{"formula": "Sr2ZnAs2", "sg": "Cmc2_1, no. 36", "xc": "r2SCAN+rVV10", "shear elastic modulus [GPa]": 28.5, "modulus of elasticity in tension [GPa]": 71.4, "Poisson coefficient": 0.25, "ρ_calc [g/cc]": 4.84, "bulk modulus of elasticity [GPa]": 47.2, "universal elastic anisotropy (A_U)": 0.67}
{"formula": "Cs4PtS", "sg": "P4/mmm, no. 123", "xc": "r2SCAN", "shear elastic modulus [GPa]": 5.5, "modulus of elasticity in tension [GPa]": 14.8, "Poisson coefficient": 0.33, "ρ_calc [g/cc]": 4.67, "bulk modulus of elasticity [GPa]": 14.7, "universal elastic anisotropy (A_U)": 0.73}
{"formula": "ZnInGaSe2S2", "sg": "P1, no. 1", "xc": "r2SCAN", "Zn 3d orbital occupancy per atom": 10, "occupied Zn 3d band center relative to the valence band maximum [eV]": -6.13, "In 5s orbital occupancy per atom": 1.0, "occupied In 5s band center relative to the valence band maximum [eV]": -5.91, "In 5p orbital occupancy per atom": 1.5, "Ga 4s orbital occupancy per atom": 1.0}
{"formula": "LaCuI", "sg": "P-3m1, no. 164", "xc": "r2SCAN+rVV10", "optical absorption per unit volume of a small spherical particle in water between 400 and 700 nm [μm²/μm³]": 17, "optical absorption per unit volume of a small spherical particle in water between 700 and 1350 nm [μm²/μm³]": 14}
{"formula": "Sr2Mg5Si3", "sg": "P4mm", "xc": "r2SCAN", "bulk modulus B_0 [GPa]": 48}
{"formula": "Cs3Nb2OCl10", "sg": "I4/mmm, no. 139", "xc": "r2SCAN+rVV10", "Cl 3p orbital occupancy per atom": 5.5, "occupied Cl 3p band center relative to the valence band maximum [eV]": -3.70}
{"formula": "AgGa(SeO3)2", "sg": "Pnma, no. 62", "xc": "r2SCAN", "distance to the convex hull [meV atom⁻¹]": 0.0, "E_coh per atom [eV/atom]": 3.82, "ρ_calc [g/cc]": 5.44}
{"formula": "La2MnZnC", "sg": "P4/mmm, no. 123", "xc": "r2SCAN", "remark": "metallic, and in good metals electrons carry most of the heat", "bulk/shear modulus ratio": 1.68, "longitudinal sound velocity [km s⁻¹]": 4.54, "transverse acoustic velocity [km s⁻¹]": 2.61, "average sound velocity [km s⁻¹]": 2.90, "Debye characteristic temperature [K]": 307, "κ_L,min [W m-1 K-1]": 0.68}
{"formula": "Y6BiSb2As3", "sg": "C2/m, no. 12", "xc": "r2SCAN+rVV10", "heat of formation [eV/atom]": -1.55}
{"formula": "Cs3Li2PuBr9", "sg": "P-3m1, no. 164", "xc": "r2SCAN+rVV10 shifted to the HSE06 gap", "refractive index n (λ → ∞)": 1.88, "optical permittivity ε_opt": 3.52, "index of refraction at 589 nm": 1.97, "zero-frequency electronic birefringence Δn(0)": 0.049, "optical anisotropy Δn (589 nm)": 0.201, "absorption threshold for vertical transitions at α = 1 μm⁻¹ [eV]": 1.82}
{"formula": "NdCr4Al8", "sg": "I4/mmm", "xc": "r2SCAN", "plasma frequency [eV]": 2.08, "Fermi-surface rms average of v_F [×10⁵ m/s]": 3.31, "ρλ [×10⁻¹⁶ Ω m²]": 39.0, "ω_p,min [eV]": 1.67, "maximum Drude plasma frequency [eV]": 2.26, "resistivity–mean free path product along the best axis [×10⁻¹⁶ Ω m²]": 33.5}
{"formula": "Rh2Cm2O7", "sg": "Fd-3m", "xc": "HSE06", "theoretical VBM–CBM gap [eV]": 0.00}